DFT results

With DD-RSH-CAM, we obtain for an oxygen monovacancy in Al2 Ca3 O6 (I4/mmm) (8g site at (0, 0.5, 0.08)) a transition level above valence band (-1/-2) of 5.38 eV and a transition level below conduction band (-1/-2) of 0.50 eV.
With r2SCAN+rVV10, we obtain for SrCaBr4 (P2/m) a theoretical band gap of 4.89 eV.